Calculations on an O atom (bonded to 2 In and 1 Ga at 1.82 to 2.18 Å) in amorphous InGaZnO4 of low density (4.75 g/cm³) (defect-free, quenched sample 7) with LAK on r2SCAN geometries (remark: such values missed their lab check; a learned potential made the glass) yield a nuclear quadrupole coupling constant C_Q of ¹⁷O of 3.94 MHz.